hydroxylated α-cristobalite SiO2(101) (single silanols, 4.9 OH/nm²), band of the O-H stretch of hydrogen-bonded OH bonded to Si (one mode per cell) at the reacting site after the step O-HfI3* + H2S → O-HfI2(SH)* + HI (earlier: HfI4 binds at O-H and loses I as HI), cell area 1.6 nm² | PBEsol (remark: the product may have lower forms) | average length of the stretching bonds 0.998 Å
the reaction HCOOH* → CHOH* + O* on Mo(110) precovered with 1.1 PhMe per nm², 1.75 nm² cell | harmonic transition-state theory on optB88-vdW//rev-vdW-DF2 (remark: the same calculation in rev-vdW-DF2 missed its lab check on clean surfaces' barriers; any barrier to entering the layer is left out) | log10(reaction probability per collision from the gas) at 300 °C, site blocking by the layer ignored 0.0